First-principles data

1. an O vacancy with added OH near the interface of Si4O5N2 on Si(001), 0.3 Å into the amorphous Si4O5N2 from interface 1: HSE (remark: one site in one model; shallow levels aren't counted; a lower structure may be missing; a nearby site is lower; a lower state of another sort isn't counted; its depth differs with its charge) charge state of lowest formation energy with EF at the silicon valence band edge 1 e, stable charge state with the Fermi level at the conduction band minimum of Si -1 e
2. complex of hydrogen with silicon-site platinum close to where SiO2 meets (001)-oriented Si, 3.6 Å from interface 1 on the Si side: HSE (remark: one site in one model; shallow levels aren't counted) charge state of lowest formation energy with EF at the silicon valence band edge 1 e, stable charge state with the Fermi level at the conduction band minimum of Si -1 e